Simulation summary

crystal	symmetry	method	bulk modulus B [GPa]
Cd2S7Zn5	R3m, No. 160	PBEsol	72
ordered TaMo1.5W0.5	Cmmm, No. 65	PBEsol	265
AlC2RuTi4	P-6m2, No. 187	PET-OMat-S (machine-learned potential)	161
ordered W0.5Mo0.5Rh	I4/mmm, No. 139	PBEsol	310
HfPt4Se9Te	P3m1, No. 156	rVV10	47
LaAuSe2	Pnnm	PET-OMat-S (machine-learned potential)	40
Ga6AlP3Bi4	R3m	PET-OMAD-S (machine-learned potential)	51
SrZn2GeP	I4mm	PBEsol	58